Calculated properties

formula	space group	system	measured	functional	remark	result
CdO	Fm-3m	-	optical gap = 2.29 eV (polycrystal, direct, Burstein-shifted, electron concentration 0.9 to 1.6e20 cm-3, photocurrent quantum yield spectra)	HSE03	-	computed bandgap energy 0.68 eV
Na$_{2}$GeO$_{3}$	Cmc2$_{1}$, orthorhombic	-	-	PBE0	-	computed bandgap energy 5.40 eV
PbSn3O4	Pmm2	-	-	revPBE+D3(BJ)	-	V/N 18.3 Å^3/atom
Mo$_{3}$WS$_{4}$Se$_{4}$	Pm, monoclinic	-	-	HSE06@PBE	-	computed largest spacing between adjacent energy levels near the Fermi level 1.222 eV; computed energy gap between occupied and unoccupied states 1.222 eV
SnMgO$_{2}$	Pm, monoclinic	In substitutional on Mg (site 2 of 3), 1 of 6 replaced	-	DFT-HSE06	-	computed energy gap between occupied and unoccupied states 0.645 eV; total spin magnetic moment of the cell 1 μB; largest on-site spin moment 0.083 μB
NbTaP$_{2}$	Pmm2, orthorhombic	(0 1 0) surface, 11.6 Å thick film	-	DFT-PBEsol	-	nearest-neighbor distance averaged over all atoms 2.472 Å; slab thickness d between the centres of the outermost atoms 9.930 Å; shortest interatomic distance d$_{min}$ 2.378 Å
MoSnW$_{2}$S$_{6}$Se$_{2}$	-	2D sheet	-	DFT-r2SCAN	doubtful: it includes the strain energy of another functional's geometry	E$_{mix}$ (reference: WMoS$_{3}$Se and WSnS$_{3}$Se sheets of the same type) 121.7 meV per atom
Ga$_{2}$Li$_{2}$Se$_{3}$S	Cm, monoclinic	(0 1 0) surface, 9.8 Å thick film	-	SevenNet-l3i5 (machine-learned potential)	-	E$_{surf}$ 0.18 J m⁻²
Si$_{7}$Ge	P$\bar{4}$3m, cubic	-	-	DFT-PBE	-	volumetric mass density 2.675 g/cc; nearest-neighbor distance averaged over all atoms 2.380 Å; length of lattice vector a 5.508 Å; mean Si–neighbor distance (4 nearest neighbors) 2.381 Å; mean Ge–neighbor distance (4 nearest neighbors) 2.415 Å
AlGaYN$_{3}$	P2$_{1}$, monoclinic	-	-	SevenNet-0 (machine-learned potential)	without LO-TO splitting	top zone-centre optical mode 688 1/cm
AlB2-type NbB$_{2}$	-	neutral Nb vacancy, supercell of 24 atoms, under niobium-rich conditions	-	MACE-MPA-0 (machine-learned potential)	-	ΔE$_{f}$ 3.33 eV
AlAgSeTe	Cc, monoclinic	-	-	DFT-PBE	-	electron band mass 0.11 m₀
bronze-phase TiO$_{2}$	-	(0 0 1) surface, 12.7 Å thick film	TiO2 (rutile, P42/mnm): mean surface energy = 2.2 J/m² (surface enthalpy)	DFT-PBEsol	doubtful: it includes the strain energy of another functional's geometry	E$_{surf}$ 0.62 J m⁻²
In3P2Sb	Imm2	(100) surface, 8.7 Å film	-	r2SCAN+rVV10	-	E$_{vac}$ − E$_{CBM}$ 3.90 eV
TiTaNbC3	P3m1	Hf substituting for Ti, 1 in 4	-	WC	-	density of electronic states g(E) within roughly 0.4 eV on either side of the Fermi level 0.328 states/eV per atom
Ge	Ia-3	-	-	SCAN	-	density of electronic states g(E) within roughly 0.4 eV on either side of the Fermi level 0.174 states/eV per atom
MgV2O6	C2/m	(010) surface, 6.9 Å film	-	HSEsol	-	E$_{vac}$ − E$_{CBM}$ 4.52 eV
chalcopyrite InCuS$_{2}$	-	(1 1 0) surface, 7.8 Å thick film	-	PET-OMAD-S+D3(BJ) (machine-learned potential)	-	E$_{surf}$ 0.76 J m⁻²
β-AlLi	-	Cu substitutional on Li, 1 of 16 replaced	-	DFT-PBE	-	length of lattice vector a 6.340 Å; mean dopant–neighbour distance over the 8 closest atoms 2.687 Å; volumetric strain based on volume per atom -0.663 %
WTaSSe$_{3}$	P3m1, trigonal	neutral Se antisite on the W site, supercell size: 24 atoms, reference: pure elements	-	PBE+D3(BJ)	-	ΔE$_{f}$ 4.60 eV
Al$_{3}$Ni	R$\bar{3}$m, rhombohedral	(11$\bar{2}$0) surface, 8.6 Å thick film	-	DFT-PBE	-	density of electronic states g(E) within roughly 0.2 eV on either side of the Fermi level 0.433 states/eV per atom
NiAs-type CrSb	-	(10$\bar{1}$0) surface, 13.7 Å thick film	-	WC	-	density of electronic states g(E) within roughly 0.2 eV on either side of the Fermi level 0.509 states/eV per atom; spin polarisation near the Fermi level 36.90 %; largest on-site spin moment 2.947 μB
In3P2As	I4/mmm	Pb substituting for In (next to 4 As and 2 P), 16.7% Pb	-	DFT (LDA)	-	density of electronic states g(E) within roughly 0.4 eV on either side of the Fermi level 0.508 states/eV per atom
NaCl-type GaN	-	(0 0 1) surface, 8.5 Å thick film	-	DFT-PBE	-	E$_{surf}$ 0.83 J m⁻²